Simulation summary

LDA gives ordered Ga0.5Al0.5N [P4/mmm, tetragonal] (under +0.8% of biaxial strain in the (001) plane) a theoretical widest gap near the Fermi level of 0.716 eV and a theoretical gap between filled and empty levels of 0.716 eV. In experiments on the (110) surface of GaAs (F-43m), the ionisation energy is 5.49 eV ((110) face, photothreshold). HSE06@PBE gives the (110) surface of zinc-blende GaAs [F-43m] (4.1 Å film) an ionization potential of 5.62 eV. WC gives ordered Sc0.5In0.5N [C2/m, monoclinic] a theoretical band gap of 1.19 eV. PBE predicts that AgCo2Cu4(100) [C2/m, monoclinic] (15.8 Å film) has a density of states within about 0.2 eV of the Fermi level of 0.762 states/eV per atom, a spin polarisation near the Fermi level of -60.33 % and a largest spin moment on one atom of 1.764 μB. PBE gives neutral Vac_Sn in O3Rb2Sn2 [R-3m, rhombohedral] (28-atom cell) a mean outward shift of the defect site's first shell of neighbours of 0.311 Å and a largest shift of a host atom of 0.475 Å. PET-MAD-S 1.6 (machine-learned potential) predicts that CaSn3Te4 [Pm-3m, cubic] has a bulk modulus of 40 GPa. vdW-DF-cx gives AgPS3(110) [C2/m, monoclinic] (11.3 Å film) (remark: doubtful: it includes the strain energy of another functional's geometry) a surface energy of 0.21 J/m². LDA gives neutral Ga_Al (site 2 of 2) in ordered Ga0.75Al0.25Sb [Pm, monoclinic] (32-atom cell, from the pure elements) (remark: doubtful: it includes the strain energy of another functional's geometry) a formation energy of 0.10 eV.